Q: What does r2SCAN give for Al₄Y₅Zn [P4/mmm, #123]?
A: The ωp is 3.21 eV, the rms electron group velocity at EF is 4.83 ×10⁵ m/s, the resistivity–mean free path product (ρλ) is 25.1 ×10⁻¹⁶ Ω m², the lowest plasma frequency ωp is 2.38 eV, the plasma frequency along the direction where it is highest is 3.55 eV and the ρ × λ (best axis) is 20.3 ×10⁻¹⁶ Ω m².

Task: estimate the r2SCAN result for Y3Al3Sn2 [Cmcm].
Answer: formation energy from the elements -0.6 eV per atom

Task: estimate the r2SCAN result for K3Ag4F12 [Im-3].
Answer: formation energy from the elements -1.9 eV per atom

Task: estimate the r2SCAN+rVV10 result for RbGaS2 [C2/c].
Answer: elastic tensor component C46 0.0 GPa

Task: estimate the r2SCAN result for AlO₆PtSr₂ [P-1, #2].
Answer: V/N 12 Å³/atom

Task: estimate the r2SCAN result for As₃Ca₂GeIr₄ [P-4m2, #115].
Answer: Ca 3d partial density of states at the Fermi level per eV per Ca atom 0.23, Ir 5d partial density of states at the Fermi level per eV per Ir atom 0.32, Ge 4s partial density of states at the Fermi level per eV per Ge atom 0.031, Ge 4p partial density of states at the Fermi level per eV per Ge atom 0.33, As 4s partial density of states at the Fermi level per eV per As atom 0.025 and As 4p partial density of states at the Fermi level per eV per As atom 0.21

Task: estimate the r2SCAN result for Al₉MgPd₂ [I4₁/amd, #141].
Answer: resistivity–mean free path product along the worst axis 24.1 ×10⁻¹⁶ Ω m²

Q: What does r2SCAN give for Ga₃Sc₂Zn [P3m1, #156]?
A: The incompressibility is 91 GPa.

Task: estimate the r2SCAN result for Fe₁₇N₃Pr₂ [R-3m, #166].
Answer: resistivity–mean free path product along the worst axis 39.5 ×10⁻¹⁶ Ω m² and transport spin polarization 34 %

Q: What does r2SCAN give for PdSi₆₄ [P-43m, #215]?
A: The shortest Si–Si bond length is 2.33 Å and the shortest Pd–Si distance is 2.46 Å.

Q: What does r2SCAN+rVV10 give for CH5ClN6 [P21/c]?
A: The occupation n_3p per Cl atom is 5.7 and the normalized first moment of the occupied Cl 3p projected density of states about the VBM is -0.76 eV.

Task: estimate the r2SCAN+U shifted to the HSE06 gap result for MgMnO₁₂P₄ [C2/c, #15].
Answer: long-wavelength limit of the optical refractive index n∞ 1.59, high-frequency dielectric constant 2.54, n(589 nm) 1.60, double refraction at long wavelengths 0.027, birefringence at 589 nm 0.028 and Abbe number (νd) 78